Simulation summary

According to RPBE//rev-vdW-DF2, SiH4* dissociation to SiH3* + H* on Br/Mo(110) with 3.6 Br atoms/nm² (slab cell with a surface area of 1.12 nm²) (remark: an adsorbed state may be short-lived) has a transition-state energy relative to the separately adsorbed products of 0.56 eV.
According to r²SCAN, polar orthorhombic (Pca21) ZrO2 with Si on 3.12% of the cation sites and uncompensated vacancies on 3.12% of the O sites (stress-free, one quasi-random Zr31SiO62 cell, uniform polarization reversal with the polar and spacer layers swapping roles) (remark: the same calculation in r2SCAN+rVV10 missed its lab check; real films switch at far lower fields) has an E_c,int from the path's maximum slope, forward direction of 8.9 MV/cm and an ideal coercive field from the steepest point of the switching energy profile, backward of 5.1 MV/cm.
According to r2SCAN+rVV10, monoclinic P21/c Hf0.5Zr0.5O2 with 3.12% cation-site Ba doping and 1.56% of O sites vacant for charge compensation (0% biaxial strain relative to the polar phase's (001) plane, lowest-energy orientation for this phase, one Zr16Hf15BaO63 SQS cell) has an average effective coordination number of O of 3.3 and a mean O bond length of 2.132 Å.
According to PBE0-D3(BJ)/SMD//B3LYP-D4, the aqueous cleavage of the Ge-O bond of Ge(OH)2F-OSiH3 (a cluster model of SiGe's oxide) by H2O2 (keeping its O-O bond) (microsolvated by 3 extra waters, 1 mol/L etchant, associative route) (remark: this method missed its lab check) has an activation free energy at 25 °C (largest rise from the reactants or any earlier minimum) of 49.5 kJ/mol and a lg(k/s⁻¹) per bond from Eyring theory at 25 °C and c(etchant) = 1 mol/L of 4.1.
According to rev-vdW-DF2//r2SCAN+rVV10, the reaction O-AlEt2* + H → O-AlEt(CH2CH2)* + H2 (hydrogen abstraction by a radical; following O-H* + AlEt3 → O-AlEt2* + C2H6; the grafted Al is bonded to one O and one OH of the surface) on α-cristobalite SiO2(101) at a hydroxyl coverage of 4.9 nm⁻² (one OH per silanol Si) (A_cell = 1.63 nm²) (remark: not checked against measurements) has a ΔE_rxn (separated reactants → separated products) of -0.44 eV, a pre-desorption reaction energy E_rxn (vs. separated reactants) of -0.48 eV and a gaseous product desorption energy of 0.05 eV.
At the B2GP-PLYP-D3(BJ)//ωB97X-D3(BJ) level, the gas-phase dissociative ionization e⁻ + GaF(OH)2 → GaF(OH) + OH⁺ + 2 e⁻ (remark: not checked against measurements) shows a thermochemical threshold E_th(0 K) of 17.23 eV.
At the r²SCAN level, hcp-Ru STGB (11-21)[1-100] with S solute (one impurity atom per 0.84 nm²) (remark: only its sign was checked against measurements; the host has moments that may be an artifact) shows a Rice-Wang change in work of separation per solute atom, solute at its most stable site on either fracture surface (negative if embrittling) of -3.58 eV and an areal change in separation energy caused by the solute, for the most favorable site on either fracture surface of -0.68 J m-2.
According to PBEsol on HSE06 geometries, interstitial H (charge +1; 1.5 Å into the amorphous SiO2 from the interface; nearest its centre are H at 0.0 Å, O at 1.0 Å and O at 2.0 Å) in a stack of amorphous SiO2 capped with amorphous Al2O3 (remark: atoms' shifts narrowly missed their lab check; one small model of the interface; includes a wider rearrangement of the stack) has a change in O 1s binding energy on introducing the defect (initial-state model, single atom, lower in value of 2 kinds of site 3.5 Å from the defect centre) of 0.09 eV, an initial-state O 1s BE shift due to the defect for the atom with the higher of 2 distinct values 3.5 Å from its center of 0.51 eV, a defect-induced O 1s core-level binding-energy shift without final-state effects, for an individual atom 3.6 Å from the defect centre of 0.81 eV and a defect-induced Si 2p core-level binding-energy shift without final-state effects, for an individual atom 3.7 Å from the defect centre of 0.10 eV.